DFT results

Task: estimate the DD-PBE0 on HSE06 geometries result for Li on Ga's site next to a vacancy of N in wurtzite GaN [P63mc] (charge 0, spin 1/2, about Cs symmetry, nucleus: Ga with 4 N at 1.93 to 1.99 Å, 5.27 Å from the atom with the most spin, mean of 2 alike) (remark: this charge is never the stable one).
Answer: ⁶⁹Ga quadrupole coupling constant 14.9 MHz and spin-up minus spin-down electron count in the atom's Voronoi cell 0.004 electrons